{"compound": "RuSe2", "space_group": "C2/m", "system": "sheet, 3 layers", "method": "rVV10", "electron affinity [eV]": 4.63}
{"compound": "Zr2ZnN", "space_group": "R-3m", "system": "(11-20) surface plane, 6.5 Å thick layer", "method": "PET-OMat-S (machine-learned potential)", "surface energy γ [J m-2]": 1.73}